1. CH2NC(ads) → CH2(ads) + CN(ads) on NiSi2(111) with Si termination: harmonic transition-state theory on r2SCAN+rVV10//rev-vdW-DF2 (remark: the same calculation in rev-vdW-DF2 missed its lab check on barriers) log10 of the forward rate constant in s⁻¹ at 200 °C 3.0, log10 of the forward rate constant in s⁻¹ at 300 °C 5.0, log10 of the forward rate constant in s⁻¹ at 400 °C 6.3, log10 of the reverse rate constant in s⁻¹ at 300 °C, per site at unit coverages 2.8
2. Al(CH3)2F(ads) → Al(CH3)F(ads) + CH3(ads) on Al3Ti(110) with Al termination: harmonic transition-state theory on RPBE//rev-vdW-DF2 log10 of the forward rate constant in s⁻¹ at 200 °C 11.7, log10 of the forward rate constant in s⁻¹ at 300 °C 11.7, log10 of the forward rate constant in s⁻¹ at 400 °C 11.8, log10 of the reverse rate constant in s⁻¹ at 300 °C, per site at unit coverages 9.8, common logarithm of the reaction probability per molecule striking the surface from the gas at 300 °C -1.3
3. the reaction SiI2OC(CH3)(CHC(CH3)(O))* → SiIOC(CH3)(CHC(CH3)(O))* + I* on Ni/Si-terminated NiSi(111): harmonic transition-state theory on r2SCAN+rVV10//rev-vdW-DF2 (remark: the same calculation in rev-vdW-DF2 missed its lab check on barriers; no saddle was found on the path) log10 of the forward rate constant in s⁻¹ at 200 °C 10.4, log10 of the forward rate constant in s⁻¹ at 300 °C 11.1, log10 of the forward rate constant in s⁻¹ at 400 °C 11.6, log10 of the reverse rate constant in s⁻¹ at 300 °C, per site at unit coverages 6.2
4. CHCHCHC* + CH* formation from CHCHCHCHC* on the (210) plane of TiSi with a terminating Si layer (unit cell edges b < c < a): harmonic transition-state theory on RPBE//rev-vdW-DF2 (remark: the barrier may be too low, as DFT didn't follow the whole path) log10 of the forward rate constant in s⁻¹ at 200 °C 0.3, log10 of the forward rate constant in s⁻¹ at 300 °C 2.5, log10 of the forward rate constant in s⁻¹ at 400 °C 4.1, log10 of the reverse rate constant in s⁻¹ at 300 °C, per site at unit coverages 2.3
5. elementary step CH2OH* + * → CHOH* + H* on Mo3Si(110) with Si termination: harmonic transition-state theory on r2SCAN+rVV10//rev-vdW-DF2 (remark: the same calculation in rev-vdW-DF2 missed its lab check on barriers) log10 of the forward rate constant in s⁻¹ at 200 °C 3.3, log10 of the forward rate constant in s⁻¹ at 300 °C 5.0, log10 of the forward rate constant in s⁻¹ at 400 °C 6.3, log10 of the reverse rate constant in s⁻¹ at 300 °C, per site at unit coverages 9.5
6. the reaction CH4* → CH3* + H* on Al/Ni-terminated NiAl(110): harmonic transition-state theory on optB88-vdW//rev-vdW-DF2 (remark: the same calculation in rev-vdW-DF2 missed its lab check on barriers) log10 of the forward rate constant in s⁻¹ at 200 °C -3.4, log10 of the forward rate constant in s⁻¹ at 300 °C -1.0, log10 of the forward rate constant in s⁻¹ at 400 °C 0.8, log10 of the reverse rate constant in s⁻¹ at 300 °C, per site at unit coverages 7.1, common logarithm of the reaction probability per molecule striking the surface from the gas at 300 °C -12.4
7. H-transfer step from adsorbed CHOH to the Ru(10-15) surface, CHOH* → HCO* + H*: harmonic transition-state theory on r2SCAN+rVV10//rev-vdW-DF2 (remark: the same calculation in rev-vdW-DF2 missed its lab check on barriers) log10 of the forward rate constant in s⁻¹ at 200 °C 7.6, log10 of the forward rate constant in s⁻¹ at 300 °C 8.5, log10 of the forward rate constant in s⁻¹ at 400 °C 9.2, log10 of the reverse rate constant in s⁻¹ at 300 °C, per site at unit coverages -1.2
8. elementary step AlBrCl* + * → AlCl* + Br* on Al3Ta(110) with Al termination: harmonic transition-state theory on r2SCAN+rVV10//rev-vdW-DF2 (remark: the same calculation in rev-vdW-DF2 missed its lab check on barriers) log10 of the forward rate constant in s⁻¹ at 200 °C 5.4, log10 of the forward rate constant in s⁻¹ at 300 °C 6.6, log10 of the forward rate constant in s⁻¹ at 400 °C 7.5, log10 of the reverse rate constant in s⁻¹ at 300 °C, per site at unit coverages 11.4